Computed values

sinoite (disilicon dinitride oxide), Fe_Si defect, charge -1, spin 5/2, about C1 symmetry, nucleus: Si with 1 O at 1.63 Å and 3 N at 1.67 to 1.74 Å, 2.98 Å from the atom with the most spin, mean of 2 alike by HSE06 (remark: the isotropic part lacks core polarization) => weakest principal silicon-29 hyperfine coupling -2.24 MHz, ²⁹Si principal hyperfine coupling constant (intermediate in magnitude) -2.63 MHz, largest-magnitude principal value of the ²⁹Si hyperfine tensor -4.15 MHz
4H-silicon carbide (No. 186), Ni_i defect, 4H polytype, charge +1, spin 1/2, about Cs symmetry, nucleus: Si with 4 C at 1.85 to 2.00 Å and 1 Ni at 2.26 Å, 2.26 Å from the atom with the most spin by HSE06 (remark: the isotropic part lacks core polarization) => weakest principal silicon-29 hyperfine coupling 3.62 MHz, ²⁹Si principal hyperfine coupling constant (intermediate in magnitude) 4.88 MHz, largest-magnitude principal value of the ²⁹Si hyperfine tensor -11.8 MHz
diamond cubic Si (Fd-3m), Ge on Si's site next to interstitial C, charge +1, spin 1/2, about Cs symmetry, nucleus: Si with 1 C at 1.85 Å, 2 Si at 2.34 Å and 1 Ge at 2.50 Å, 1.85 Å from the atom with the most spin by HSE06 (remark: sensitive to the k-mesh; rough, as it's sensitive to the k-mesh; the isotropic part lacks core polarization) => weakest principal silicon-29 hyperfine coupling 32.6 MHz, ²⁹Si principal hyperfine coupling constant (intermediate in magnitude) 33.4 MHz, largest-magnitude principal value of the ²⁹Si hyperfine tensor 34.0 MHz
beta-silicon nitride, V_N-Si_N pair, charge -1, spin 1/2, on the N site with 3 Si at a mean 1.74 Å and the N site with 3 Si at a mean 1.74 Å, about C1 symmetry, nucleus: Si with 3 Si at 2.17 to 2.21 Å, part of the defect, 2.54 Å from the atom with the most spin by HSE06 (remark: this charge is never the stable one; the isotropic part lacks core polarization) => weakest principal silicon-29 hyperfine coupling -145 MHz, ²⁹Si principal hyperfine coupling constant (intermediate in magnitude) -159 MHz, largest-magnitude principal value of the ²⁹Si hyperfine tensor -168 MHz
alpha-quartz silica (No. 154), N_O-N_O pair, charge +1, spin 1/2, about C1 symmetry, nucleus: Si with 3 O at 1.59 to 1.62 Å and 1 N at 1.85 Å, 2.79 Å from the atom with the most spin by HSE06 (remark: the isotropic part lacks core polarization) => weakest principal silicon-29 hyperfine coupling 16.2 MHz, ²⁹Si principal hyperfine coupling constant (intermediate in magnitude) 17.0 MHz, largest-magnitude principal value of the ²⁹Si hyperfine tensor 18.2 MHz
zinc-blende SiGe (No. 216), V_Si-P_Si pair, an ordered alloy, charge 0, spin 1/2, about C1 symmetry, nucleus: Si with 4 Ge at 2.40 to 2.41 Å, 2.4 Å from the atom with the most spin by HSE06 (remark: the ground state is unsure; the isotropic part lacks core polarization) => weakest principal silicon-29 hyperfine coupling -3.22 MHz, ²⁹Si principal hyperfine coupling constant (intermediate in magnitude) -5.40 MHz, largest-magnitude principal value of the ²⁹Si hyperfine tensor -17.8 MHz